Calculated properties

bare Ru(0001), surface Ru atom (bonded to 9 Ru, and to C of the adsorbate; level with the adsorbate-free surface's top heavy atom; one of 2 alike) beside intact adsorbed hexafluorobutadiene, coverage 0.99 per nm² | PBEsol ΔSCF on r2SCAN+rVV10 geometries (remark: its lab check passed, but had no case like this) | Fermi-referenced Ru 3d5/2 XPS binding energy calibrated to a single measured peak 279.67 eV | XPS chemical shift of Ru 3d5/2 from the substrate component -0.33 eV